Calculated properties

We ran r2SCAN on monoclinic CuAg2NbS3Te (Cc) and found that its hole effective mass (harmonic mean over directions) is 0.702 mₑ and its energy relative to the Cm ordering with 67% unlike pairs is 12.39 meV per atom.
When tetragonal SrSnO3 (I4/mcm) (under biaxial strain of +3% in the (001) plane) is calculated with r2SCAN (remark: doubtful), the hole effective mass (harmonic mean over directions) is 1.678 mₑ.
When rhombohedral TlBiS2 (R3m) is calculated with TM, the hole effective mass (harmonic mean over directions) is 0.256 mₑ.
When cubic ordered ZnS0.25Te0.75 (P-43m) is calculated with PBEsol+D3(BJ), the hole effective mass (harmonic mean over directions) is 0.217 mₑ.
When dimorphite (As4S3) (at a pressure of 1.5 GPa) is calculated with r2SCAN+D3(BJ), the hole effective mass (harmonic mean over directions) is 0.658 mₑ.
We ran WC on trigonal KIrS2 (P-3m1) and found that its hole effective mass (harmonic mean over directions) is 0.928 mₑ.
When monoclinic ordered WSe0.75Te1.25 (Cm) is calculated with rev-vdW-DF2 (remark: doubtful), the hole effective mass (harmonic mean over directions) is 1.411 mₑ.
We ran LDA on monoclinic ordered Cd0.25Zn0.75O (Cm) (remark: doubtful: the gap is so narrow that the bands may be inverted) and found that its hole effective mass (harmonic mean over directions) is 0.218 mₑ.
When triclinic ordered Na2Li2Hf0.5Ti0.5O4 (P-1) is calculated with HLE16 (remark: doubtful), the hole effective mass (harmonic mean over directions) is 1.800 mₑ.
We ran SCAN on ScZrNO2 (Imma) and found that its hole effective mass (harmonic mean over directions) is 0.350 mₑ.
When orthorhombic C2H6Cl5SeTa (Cmc21) (under biaxial strain of +2% in the (001) plane) is calculated with rVV10, the hole effective mass (harmonic mean over directions) is 4.090 mₑ, the E(ε) − E(0) is 0.819 meV per atom and the average of the two in-plane principal stresses (tension taken as positive) is 0.368 GPa.
When monoclinic C6H4N2O (P21/c) is calculated with r2SCAN+D4 (remark: doubtful), the hole effective mass (harmonic mean over directions) is 3.767 mₑ.
We ran PBEsol on trigonal KAg3ZnC6N6 (P312) (with the lattice vectors of KAg3CdC6N6) (remark: doubtful: it relaxed to a cell whose proportions differ from the given one's by over 8%) and found that its hole effective mass (harmonic mean over directions) is 0.830 mₑ.
When Li2SnGeS4 (Cm) is calculated with r2SCAN (remark: doubtful), the hole effective mass (harmonic mean over directions) is 0.675 mₑ.
When monoclinic ordered Cd2Sn0.5Si0.5O4 (P2/m) (at a pressure of 3 GPa) is calculated with r2SCAN (remark: doubtful), the hole effective mass (harmonic mean over directions) is 5.475 mₑ.
When C3H5NTe2 (P-1) is calculated with rVV10 (remark: doubtful), the hole effective mass (harmonic mean over directions) is 2.162 mₑ.